With PBEsol on r²SCAN geometries, we obtain for F on O's site (2.4 Å into the orthorhombic Hf0.5Zr0.5O2 from the electrode's outer plane that the polarization points towards; nearest its centre are F at 0.0 Å, Zr at 2.1 Å and Zr at 2.1 Å) in a stack of o-phase Hf₀.₅Zr₀.₅O₂ with W(001) top and bottom electrodes and 6.0 added O per nm² (remark: atoms' shifts narrowly missed their lab check; one small model of the interface; the stack has a lower, rebuilt form) an initial-state O 1s binding-energy shift caused by the defect (one atom 2.7 Å from the defect's centre, the highest in value of 3 sorts there) of 0.14 eV, an initial-state W 4f binding-energy shift caused by the defect (one atom 2.8 Å from the defect's centre) of -0.12 eV, an initial-state O 1s binding-energy shift caused by the defect (one atom 2.8 Å from the defect's centre) of 0.06 eV, an initial-state O 1s binding-energy shift caused by the defect (mean over 2 atoms 3.0 Å from the defect's centre) of -0.01 eV, an initial-state O 1s binding-energy shift caused by the defect (one atom 3.2 Å from the defect's centre) of 0.13 eV and an initial-state Hf 4f binding-energy shift caused by the defect (one atom 3.3 Å from the defect's centre) of 0.02 eV.
Calculations on an O vacancy (charge 0; 1.0 Å into the amorphous Al2O3 from the interface; nearest its centre are As at 1.1 Å, Al at 1.8 Å and Al at 2.1 Å) in a stack of Al₂O₃ on the As-terminated In₀.₅Ga₀.₅As(001) surface with PBEsol on HSE06 geometries (remark: atoms' shifts narrowly missed their lab check; one small model of the interface; the alloy is an ordered stand-in; includes a wider rearrangement of the stack) yield an initial-state O 1s binding-energy shift caused by the defect (one atom 2.8 Å from the defect's centre) of -0.28 eV, an initial-state O 1s binding-energy shift caused by the defect (one atom 3.1 Å from the defect's centre) of -1.82 eV, an initial-state Al 2p binding-energy shift caused by the defect (one atom 3.1 Å from the defect's centre) of -0.11 eV, an initial-state O 1s binding-energy shift caused by the defect (one atom 3.2 Å from the defect's centre) of -0.38 eV, an initial-state O 1s binding-energy shift caused by the defect (one atom 3.3 Å from the defect's centre) of -0.22 eV and an initial-state In 3d binding-energy shift caused by the defect (one atom 3.5 Å from the defect's centre) of 0.16 eV.
Calculations on interstitial H (charge +1; 1.0 Å into the amorphous InGaZnO4 from the interface; nearest its centre are H at 0.0 Å, O at 1.0 Å and O at 2.0 Å) in a stack of HfO₂ on InGaZnO₄ (both amorphous) with PBEsol on HSE06 geometries (remark: atoms' shifts narrowly missed their lab check; one small model of the interface) yield an initial-state O 1s binding-energy shift caused by the defect (mean over 2 atoms 3.0 Å from the defect's centre, the lower in value of 2 sorts there) of 0.13 eV, an initial-state O 1s binding-energy shift caused by the defect (one atom 3.0 Å from the defect's centre, the higher in value of 2 sorts there) of 0.31 eV, an initial-state In 3d binding-energy shift caused by the defect (one atom 3.2 Å from the defect's centre) of 0.26 eV, an initial-state O 1s binding-energy shift caused by the defect (one atom 3.3 Å from the defect's centre) of 0.27 eV, an initial-state Hf 4f binding-energy shift caused by the defect (one atom 3.3 Å from the defect's centre) of 0.06 eV and an initial-state O 1s binding-energy shift caused by the defect (one atom 3.5 Å from the defect's centre) of 0.10 eV.
With PBEsol on HSE06 geometries, we obtain for interstitial O (charge +2; 5.4 Å into the amorphous HfO2 from the interface; nearest its centre are O at 0.0 Å, O at 1.4 Å and O at 1.4 Å) in a stack of HfO₂ on SiO₂ (both amorphous) (remark: atoms' shifts narrowly missed their lab check; one small model of the interface; includes a wider rearrangement of the stack) an initial-state O 1s binding-energy shift caused by the defect (one atom 1.4 Å from the defect's centre, the lower in value of 2 sorts there) of 2.04 eV, an initial-state O 1s binding-energy shift caused by the defect (one atom 1.4 Å from the defect's centre, the higher in value of 2 sorts there) of 2.38 eV, an initial-state O 1s binding-energy shift caused by the defect (one atom 2.4 Å from the defect's centre) of 0.02 eV, an initial-state Hf 4f binding-energy shift caused by the defect (one atom 2.6 Å from the defect's centre) of 0.22 eV, an initial-state O 1s binding-energy shift caused by the defect (one atom 2.8 Å from the defect's centre, the lower in value of 2 sorts there) of 0.02 eV and an initial-state O 1s binding-energy shift caused by the defect (one atom 2.8 Å from the defect's centre, the higher in value of 2 sorts there) of 0.10 eV.
Calculations on an O vacancy with added N (charge +5; 5.0 Å into the amorphous Al2O3 from the interface; nearest its centre are N at 0.0 Å, O at 1.2 Å and O at 1.3 Å) in a stack of Al₂O₃ on InGa₃Zn₂O₈ (both amorphous) with PBEsol on HSE06 geometries (remark: atoms' shifts narrowly missed their lab check; one small model of the interface; includes a wider rearrangement of the stack; atoms move off their sites) yield an initial-state O 1s binding-energy shift caused by the defect (one atom 2.8 Å from the defect's centre) of 0.57 eV, an initial-state O 1s binding-energy shift caused by the defect (one atom 3.0 Å from the defect's centre) of 1.03 eV, an initial-state Al 2p binding-energy shift caused by the defect (one atom 3.1 Å from the defect's centre) of 0.96 eV, an initial-state O 1s binding-energy shift caused by the defect (one atom 3.2 Å from the defect's centre) of 3.39 eV, an initial-state O 1s binding-energy shift caused by the defect (one atom 3.3 Å from the defect's centre, the lower in value of 2 sorts there) of 1.41 eV and an initial-state O 1s binding-energy shift caused by the defect (one atom 3.3 Å from the defect's centre, the higher in value of 2 sorts there) of 1.65 eV.
With PBEsol on HSE06 geometries, we obtain for an O vacancy with added Cl (charge -1; 0.1 Å into the amorphous SiO2 from the interface; nearest its centre are Cl at 0.0 Å, Hf at 2.5 Å and Zr at 2.5 Å) in a stack of orthorhombic Hf₀.₅Zr₀.₅O₂(100)/amorphous SiO₂ stack (remark: atoms' shifts narrowly missed their lab check; one small model of the interface; the alloy is an ordered stand-in; includes a wider rearrangement of the stack; atoms move off their sites) an initial-state O 1s binding-energy shift caused by the defect (one atom 3.0 Å from the defect's centre, the lower in value of 2 sorts there) of -0.30 eV, an initial-state O 1s binding-energy shift caused by the defect (one atom 3.0 Å from the defect's centre, the higher in value of 2 sorts there) of -0.23 eV, an initial-state O 1s binding-energy shift caused by the defect (one atom 3.2 Å from the defect's centre, the lower in value of 2 sorts there) of -0.38 eV, an initial-state O 1s binding-energy shift caused by the defect (one atom 3.2 Å from the defect's centre, the higher in value of 2 sorts there) of -0.14 eV, an initial-state Si 2p binding-energy shift caused by the defect (one atom 3.3 Å from the defect's centre, the lower in value of 2 sorts there) of -0.54 eV and an initial-state Si 2p binding-energy shift caused by the defect (one atom 3.3 Å from the defect's centre, the higher in value of 2 sorts there) of -0.27 eV.
Calculations on an O vacancy (charge +2; 0.1 Å into the amorphous SiO2 from the SiO2/HfO2 interface nearest the channel's upper face; nearest its centre are O at 1.7 Å, O at 2.3 Å and Hf at 2.3 Å) in a stack of HfO₂/SiO₂/(001) Si heterostructure with PBEsol on HSE06 geometries (remark: atoms' shifts narrowly missed their lab check; one small model of the interface; includes a wider rearrangement of the stack) yield an initial-state O 1s binding-energy shift caused by the defect (one atom 1.7 Å from the defect's centre) of 0.22 eV, an initial-state O 1s binding-energy shift caused by the defect (one atom 2.3 Å from the defect's centre) of 0.91 eV, an initial-state Hf 4f binding-energy shift caused by the defect (one atom 2.3 Å from the defect's centre) of 0.66 eV, an initial-state Hf 4f binding-energy shift caused by the defect (one atom 2.6 Å from the defect's centre) of 0.26 eV, an initial-state O 1s binding-energy shift caused by the defect (one atom 2.7 Å from the defect's centre, the lower in value of 2 sorts there) of 0.77 eV and an initial-state O 1s binding-energy shift caused by the defect (one atom 2.7 Å from the defect's centre, the higher in value of 2 sorts there) of 0.98 eV.
Calculations on interstitial H (charge -1; 1.2 Å into the amorphous SiO2 from the interface; nearest its centre are H at 0.0 Å, O at 1.0 Å and C at 1.7 Å) in a stack of heterostructure of SiO₂ on 4H-SiC with (11̄00) substrate orientation with PBEsol on HSE06 geometries (remark: atoms' shifts narrowly missed their lab check; one small model of the interface; its carriers may lie in a trap of the stack's own; the H stays a proton, with its electrons on the stack's own atoms) yield an initial-state O 1s binding-energy shift caused by the defect (one atom 3.4 Å from the defect's centre, the higher in value of 2 sorts there) of -0.47 eV, an initial-state C 1s binding-energy shift caused by the defect (one atom 3.5 Å from the defect's centre) of -0.63 eV and an initial-state Si 2p binding-energy shift caused by the defect (one atom 3.6 Å from the defect's centre) of -0.44 eV.